intermetallic Co$_5$PtPdNi$_3$ (#38); GGA-PBEsol; electronic DOS in a window of about ±0.2 eV centered on the Fermi energy: 1.068 states/eV per atom; spin polarization near the Fermi level: -71.55 %; maximum site-projected spin moment: 1.809 μ_B